First-principles data

ceria (CeO<sub>2</sub>), carbon substituting for oxygen, substituted fraction x = 1/32
functional: DFT-PBEsol
computed largest gap near E<sub>F</sub>: 0.671 eV
computed energy of the lowest unoccupied state relative to the highest occupied state: 0.000 eV
lab value: undoped CeO2 (Fm-3m): band gap 3.2 eV (bulk)

LaIr2GeSi in I4mm
functional: DFT-PBEsol
formation energy per atom: -0.94 eV atom⁻¹

Nb3Ru in Pm-3n, V substituting for Nb, 1 in 24
functional: DFT-PBEsol
substitution energy E<sub>sub</sub>: 0.13 eV

AlB2-type BaGa<sub>2</sub> in P6/mmm, hexagonal
functional: WC
density of states N(E) averaged over approximately E<sub>F</sub> ± 0.4 eV: 0.626 states/eV per atom

RuRh<sub>2</sub>Co<sub>2</sub>Al<sub>5</sub> in Cm, monoclinic, (010) slab, film thickness 6.2 Å
functional: GAM
density of states N(E) averaged over approximately E<sub>F</sub> ± 0.2 eV: 0.676 states/eV per atom

CuPN<sub>2</sub> in I-42d, tetragonal, vanadium substituting for phosphorus, substituted fraction x = 1/10
functional: DFT-r2SCAN
substitution energy E<sub>sub</sub>: -1.44 eV

Ba<sub>5</sub>Bi<sub>2</sub>O<sub>2</sub> in C2/m, monoclinic, (010) slab, film thickness 11.1 Å
functional: DFT-r2SCAN
ionization potential (IP): 2.33 eV

LaAuBi in P6<sub>3</sub>/mmc, hexagonal, silver substituting for gold, substituted fraction x = 1/12
functional: DFT-HSE06
substitution energy E<sub>sub</sub>: 0.43 eV

Ta<sub>12</sub>MoW<sub>5</sub> in Cm, monoclinic, middle dopant pair
functional: HSE03
remark: doubtful: it includes the strain energy of another functional's geometry
E<sub>int</sub> of the pair (< 0 for attraction): -0.006 eV

Ga<sub>4</sub>SeS<sub>3</sub> in P-6m2, hexagonal, aluminum substituting for gallium (site 3 of 4), substituted fraction x = 1/32
functional: HSE06+D3(BJ)
computed largest gap near E<sub>F</sub>: 2.206 eV
computed energy of the lowest unoccupied state relative to the highest occupied state: 2.206 eV

SnGe<sub>6</sub>Si<sub>9</sub> in Pm, monoclinic, neutral lithium in an interstitial position, periodic cell with 32 atoms
functional: DFT-r2SCAN
maximum host-atom displacement: 0.060 Å

Hf<sub>3</sub>Co<sub>4</sub>Ge<sub>2</sub>Si<sub>2</sub> in C2/m, monoclinic
functional: DFT-r2SCAN
density of states N(E) averaged over approximately E<sub>F</sub> ± 0.4 eV: 0.591 states/eV per atom

Cu<sub>6</sub>Zn<sub>5</sub>Al in Cmmm, orthorhombic, (010) slab, film thickness 18.9 Å
functional: DFT-PBEsol
work function: 4.87 eV

Fe<sub>3</sub>Ni<sub>4</sub>Pd in Cmmm, orthorhombic
functional: DFT-PBEsol
mean atomic volume: 11.3 Å³ per atom

KLiRhF<sub>6</sub> in P312, trigonal, (11-20) slab, film thickness 10.5 Å
functional: DFT-PBEsol
net magnetization: 0.11 μB/atom

InPbClI<sub>2</sub> in Cmcm, orthorhombic
functional: rVV10
m<sub>h</sub>* (harmonic average over directions): 0.596 m₀
G<sub>Hill</sub>: 8.11 GPa
VRH Young's modulus: 21.74 GPa
polycrystalline Poisson's ratio ν (Hill average): 0.340

Ba<sub>2</sub>Sr<sub>3</sub>Pd in Immm, orthorhombic
functional: r²SCAN+SOC
computed VBM–CBM gap: 0.00 eV

HfZrTaS<sub>6</sub> in P312, trigonal, neutral oxygen in an interstitial position, 27 atoms per supercell, pure elements as reference
functional: r²SCAN+D3(BJ)
E<sub>f</sub>: -1.59 eV

Zr<sub>2</sub>PtSi<sub>2</sub>Ge, thin film exposing the (100) face, thickness: approx. 8 Å, indexing: ordered cell, substitution: Sn for outermost Ge
functional: DFT-r2SCAN
work function: 4.20 eV

Al3As2Sb in Pmn21
functional: r²SCAN+rVV10
computed E<sub>g</sub>^dir: 0.957 eV

NaTlSbCl<sub>6</sub> in P312, trigonal, neutral oxygen in an interstitial position, periodic cell with 27 atoms
functional: DFT (LDA)
density of states N(E) averaged over approximately E<sub>F</sub> ± 0.4 eV: 0.154 states/eV per atom

Rb<sub>2</sub>PdO<sub>2</sub> in Cmc2<sub>1</sub>, orthorhombic, cesium substituting for rubidium (4-fold site), substituted fraction x = 1/12
functional: DFT-HSE06
computed largest gap near E<sub>F</sub>: 3.016 eV
computed energy of the lowest unoccupied state relative to the highest occupied state: 3.016 eV

Zr<sub>3</sub>Ni<sub>4</sub>Ge<sub>4</sub> in Immm, orthorhombic
functional: DFT-PBEsol
formation energy per atom: -0.81 eV atom⁻¹

Li<sub>2</sub>MgTiO<sub>4</sub> in I-4m2, tetragonal, (100) slab, film thickness 6.0 Å
functional: MACE-MPA-0 (machine-learned potential)
specific surface energy: 0.72 J/m²

SnSb2Te4 in R-3m, P substituting for Sb, 1 in 8
functional: r²SCAN+rVV10
substitution energy E<sub>sub</sub>: 0.96 eV

In6GaN7 in R-3
functional: GFN1-xTB (tight binding)
G<sub>Hill</sub>: 71.56 GPa
VRH Young's modulus: 179.5 GPa
elastic constant C<sub>11</sub>: 211.5 GPa
elastic constant C<sub>12</sub>: 66.86 GPa
elastic constant C<sub>13</sub>: 86.49 GPa
elastic constant C<sub>33</sub>: 193.5 GPa

Ta<sub>5</sub>GaB<sub>2</sub> in Fmmm, orthorhombic, carbon substituting for boron, substituted fraction x = 1/8
functional: rev-vdW-DF2
remark: doubtful: it includes the strain energy of another functional's geometry
substitution energy E<sub>sub</sub>: 0.74 eV

Nb<sub>2</sub>CSSe in P3m1, trigonal, freestanding sheet, 1L
functional: rVV10
density of states N(E) averaged over approximately E<sub>F</sub> ± 0.2 eV: 0.246 states/eV per atom

Sr2MoWO8 in I-4m2
functional: DFT-r2SCAN
formation energy per atom: -2.81 eV atom⁻¹

Y2VIr3 in R-3m
functional: vdW-DF3-opt2
density of states N(E) averaged over approximately E<sub>F</sub> ± 0.4 eV: 0.599 states/eV per atom

ZrPd<sub>2</sub>Al<sub>5</sub> in I4/mmm, tetragonal, (100) slab, film thickness 8.2 Å
functional: DFT-PBEsol
specific surface energy: 1.76 J/m²

rubidium hexafluororuthenate(V), thin film exposing the (11-20) face, thickness t ≈ 8 Å
functional: HISS
maximum local spin moment: 1.982 Bohr magnetons